formula  symmetry  method  remark  formation energy per atom [eV atom⁻¹]
TaCo5  Cmmm, No. 65  r2SCAN  -  -0.03
Ti5In  P-62m  LDA  doubtful: it includes the strain energy of another functional's geometry  -0.07